Calculated properties

Formula & Space group & Case & Theory & Remark & γ$_{surf}$ [J m-2] \\
\hline
Ca$_3$Al$_4$Si$_6$ & #164 & (10$\bar{1}$3) facet & DFT (r2SCAN) & - & 0.66 \\
YZrFe4 & F-43m & (211) surface & DFT (r2SCAN) & - & 2.00 \\
La$_4$Co$_2$Sn$_5$ & #12 & (40$\bar{3}$) facet & DFT (r2SCAN) & - & 0.90 \\
MgMn2As2 & P-3m1 & (10-12) surface & DFT (r2SCAN) & may be polar & 0.94 \\
Ca$_6$Sn$_2$NF & #225 & (111) facet & DFT (r2SCAN) & may be polar & 0.80 \\
Fe$_2$Pt & #139 & (103) facet & DFT (r2SCAN) & - & 1.87 \\
Ta3AlC2 & P63/mmc & (20-21) surface & r²SCAN+rVV10 & - & 2.79 \\
Sr$_4$GeN$_4$ & #14 & (001) facet & DFT (r2SCAN) & - & 0.76 \\
La$_3$Ta$_2$N$_6$ & #139 & (102) facet & DFT (r2SCAN) & - & 1.45 \\
Li$_3$Ni$_4$Ge$_2$ & #164 & (0001) facet & DFT (r2SCAN) & - & 0.72 \\
Sr$_{14}$Sn$_3$As$_{12}$ & #146 & (10$\bar{1}$1) facet & r²SCAN+rVV10 & may be polar & 0.80 \\
Sr2MnSbO6 & I4/m & (110) surface & DFT (r2SCAN) & may be polar & 1.33 \\
TiW$_4$ & #12 & (40$\bar{1}$) facet & DFT (r2SCAN) & - & 3.16 \\
Li$_6$Mg & #148 & (35$\bar{8}$1) facet & DFT (r2SCAN) & perhaps lowered by a distortion & 0.59 \\
Li4BaPd2 & P42/mnm & (701) surface & DFT (r2SCAN) & - & 0.65 \\
Ta$_4$GeB & #124 & (100) facet & DFT (r2SCAN) & - & 2.67 \\